First-principles data

Formula & Case & Method & Remark & Mo 3d5/2 BE (vs. EF, one-point calibration to experiment) [eV] & Mo 3d5/2 core-level shift with respect to the substrate line [eV] \\
\hline
Mo(110) with one threefold-site O atom per two top-layer Mo atoms (2×1 periodicity) & surface Mo atom (bonded to H, O and 10 Mo, and to S of the adsorbate; 1.1 Å below the adsorbate-free surface's top heavy atom) beside reacted H2S (split into SH (on Mo) and H (on Mo)), coverage = 0.89/nm2 & PBEsol ΔSCF on r²SCAN+rVV10 geometries & other products may be lower & 228.11 & 0.22 \\